Simulation summary

When ZnAlPS in R3m is calculated with HSE06+D3, the volume is 20 Å³ per atom.